DFT results

CsLaW2O8 (space group R-3); r2SCAN meta-GGA (remark: without LO-TO splitting); highest optical phonon frequency at Γ: 979 1/cm
NaSbB2O6 (space group R-3, rhombohedral), temperature: 300; Boltzmann equation in PET-MAD, on a structure that the potential relaxed and DFT didn't; mean LTC at 300 K (phonon Boltzmann equation, machine-learned force field): 10.77 W m⁻¹ K⁻¹; lattice thermal conductivity along the most conductive direction at 300 K from the Boltzmann transport equation with a machine-learned potential: 14.69 W m⁻¹ K⁻¹; lattice contribution to the thermal conductivity at 300 K, minimized over direction (Boltzmann equation, ML interatomic potential): 2.93 W m⁻¹ K⁻¹; κL anisotropy (max/min) at 300 K from the phonon BTE with an ML potential: 5.01; average lattice thermal conductivity without isotope scattering at 300 K from the Boltzmann transport equation with a machine-learned interatomic potential: 10.89 W m⁻¹ K⁻¹; mean ratio of phonon linewidth to phonon frequency at 300 K from the Boltzmann equation with MLIP force constants: 1.5 %